r²SCAN run on HfZrO4 (space group Cmmm), (100) surface, ending in O over HfZrO2, from the bulk band edges finished: ionization energy = 7.72 eV
HSE run on Co2(TeO3)F2 (space group Pnma), (010) facet, terminated by half a plane of TeO, with O beneath, from the bulk band edges finished: ionization energy = 6.27 eV
r²SCAN run on KNO3 (space group R3m), (11-20) surface, ending in O over KNO finished: outer atoms move out from slab middle (O) = -0.34 Å
HSE run on La2O2Se (space group P-3m1), O on Se's site finished: transition level above valence band (0/-1) = 3.28 eV, transition level below conduction band (0/-1) = 0.10 eV
r²SCAN run on BiZrO4 (space group P-1), (010) facet, terminated by half a plane of O, with half a plane of O and Bi beneath finished: outer atoms move out from slab middle (O) = -1.83 Å
PBE0 run on cubic Y2O3, N at the O position complexed with N at the O position (N_O–N_O) (remark: N_O–N_O(+4) may not be converged; the host may rearrange around N_O–N_O(+4)) finished: transition level above valence band (+4/+3) = 1.15 eV
r²SCAN run on Ba2Hf3O8 (space group C2/m), self-trapped hole finished: trapping energy = 0.82 eV, level above valence band = 2.20 eV, distortion energy = 1.38 eV
r2SCAN with HSE06 band edges run on Sc4C3 (space group I-43d), Zn on Sc's site finished: transition level above valence band (0/-1) = 0.00 eV, transition level below conduction band (0/-1) = 1.01 eV
r2SCAN with HSE06 band edges run on KIO4 (space group I41/a), Nd on K's site, in equilibrium with the phases into which the crystal would decompose (remark: further charges may be stable) finished: formation energy with Fermi level at valence band top (charge +2) = -3.95 eV
r2SCAN+rVV10 run on rock-salt LaTe (space group Fm-3m), (110) surface, ending in LaTe over LaTe finished: surface energy = 0.91 J/m2
r2SCAN+rVV10 run on CrNbS5 (space group P21/m), (100) facet, S-terminated, with S and S beneath finished: surface energy = 0.22 J/m2
r²SCAN run on BaScPd2Ga2 (space group P-3m1), (10-10) facet, PdGa-terminated, with BaSc beneath finished: outer atoms move out from slab middle (Pd) = -0.25 Å, outer atoms move out from slab middle (Ga) = -0.16 Å
HSE run on LuAlO3 (space group Imma), (121) surface, ending in 2 O over O, from the bulk band edges finished: electron affinity = 1.54 eV
DD-RSH-CAM run on LaCuOSe (space group P4/nmm), Zr at the La position (Zr_La) finished: transition level above valence band (+1/0) = 2.21 eV, transition level below conduction band (+1/0) = 1.08 eV
HSE run on Zn3(AsO4)2 (space group P21/c), (001) facet, terminated by half a plane of Zn, with O beneath, from the bulk band edges finished: ionization energy = 8.26 eV
r2SCAN+rVV10 run on AgCuZnSiTe4 (space group I-4), (110) facet, terminated by half a plane of AgCuTe2, with Te beneath finished: surface energy = 0.54 J/m2